DFT results

Ti4Ga2C3 (space group P-3m1) by r2SCAN meta-GGA => density 5.37 g/cm³, energy above competing phases 48 meV/atom, cohesive energy 6.04 eV/atom, states at Fermi level 0.46 per eV per atom
La3YO6 (space group Ibca) by PBE0 => computed least direct gap 5.88 eV, density 5.75 g/cm³, energy above competing phases 22 meV/atom
ThCu4Zn (space group F-43m) by DFT-LDA => bulk modulus 141 GPa
CsZnP (space group P63/mmc) by the study of doping limits (r2SCAN, against HSE06's band edges) => p-type doping limit above the valence-band top -0.42 eV, n-type doping limit below the conduction-band bottom -0.53 eV
CaY2Co2Si3O12 (space group I41/acd), point defect V_O^×, oxygen-rich environment by r2SCAN+U => formation energy 6.21 eV
olivine-type CaYGaO4 by HSE06 hybrid DFT => computed least direct gap 5.38 eV
NaBa2AlO4 (space group Pnma) by HSE06 hybrid DFT => computed least direct gap 4.22 eV, density 4.74 g/cm³, energy above competing phases 5 meV/atom
4Hc-TaSe2 by r2SCAN+rVV10 => density 8.41 g/cm³; vs lab value: TaSe2 (2H, P63/mmc): density = 8.66 g/cm³
eulytine (Bi4Si3O12) by r2SCAN meta-GGA => static permittivity behind the polarons 15.6, mean energy of the longitudinal polar phonons 57 meV
CaAgTlIn (space group Pmma) by r2SCAN meta-GGA => formation energy -0.35 eV per atom
ScRhO3 (space group Ibca) by r2SCAN meta-GGA => formation energy -2.23 eV per atom
NaMg2GaTe4 (space group C2/m), (001) face by r2SCAN+rVV10 (remark: may be polar) => surface energy 0.44 J/m²
PdAlO4 (space group I41md) by r2SCAN meta-GGA => volume 9.8 Å³ per atom
ordered Sn0.5Ge0.5O2 (space group I41md) by r2SCAN meta-GGA => bulk modulus 218 GPa
Sr7Ru2O12 (space group P21212) by HSE06 hybrid DFT => computed least direct gap 2.50 eV
Y12O12(CN2)4TeSe (space group P2/m) by r2SCAN meta-GGA => magnetic moment 0.00 μB per atom
RbGa12As11 (space group Pm-3n) by r2SCAN+rVV10 => volume 25.2 Å³ per atom
LaCuTeSe (space group P3m1) by r2SCAN+rVV10 => static permittivity that screens a point charge 15.0
Co3Pt (space group P21/m) by r2SCAN meta-GGA => formation energy -0.02 eV per atom
Ba2MnO3 (space group Pnma) by r2SCAN+U => bulk modulus 78 GPa
CaAl2As2 (space group P63/mmc) by r2SCAN meta-GGA => magnetic moment 0.00 μB per atom
Ta7O13N3 (space group R3m) by HSE06 hybrid DFT => volume 26.3 Å³ per atom
NaLi2Sc4Mo5Co2 (space group P4/mmm) by r2SCAN meta-GGA => density 5.13 g/cm³, cohesive energy 4.18 eV/atom, states at Fermi level 0.543 per eV per atom
Sr2Ag2SeSF2 (space group P4mm) by r2SCAN+rVV10 => volume 19.1 Å³ per atom
CaRhO3 (space group I4/m) by HSE06 hybrid DFT => computed least direct gap 0.71 eV, density 5.50 g/cm³, energy above competing phases 19 meV/atom
Zn2FeInO5 (space group P63/mmc) by HSE06 hybrid DFT => computed band gap 2.93 eV
Ba2Os2Cu4P5 (space group I4/mmm) by r2SCAN meta-GGA => magnetic moment 0.00 μB per atom
Al(NH3)(NH2)F2 (space group Pc) by r2SCAN+rVV10 => density 2.30 g/cm³, energy above competing phases 28 meV/atom, cohesive energy 4.10 eV/atom
Sc3Ta3Ru8Sn2 (space group Pm-3m) by r2SCAN+rVV10 => bulk modulus 223 GPa
MnFe3Al4 (space group I4/mmm) by r2SCAN meta-GGA => largest atomic moment 3.19 μB, magnetisation 0.65 T, size of the spin polarisation at Fermi level 30 %, lead of parallel spins over the best other order -90 meV per magnetic atom
Lu3YO6 (space group Ia-3), carriers: electrons by HSE06 hybrid DFT => electron mass in HSE06, in the lightest direction 0.46 mₑ, electron mass in HSE06, in the heaviest direction 0.46 mₑ, assured density-of-states mass of the electrons in HSE06 0.45 mₑ, complexity factor of the electrons in HSE06 1, assured complexity factor of the electrons in HSE06 1, least vertical distance from the electrons' band to the next, near its edge, in HSE06 0.83 eV
Ruddlesden–Popper SrDy2Al2O7 by r2SCAN meta-GGA (remark: 4f moments left out) => magnetic moment 0.00 μB per atom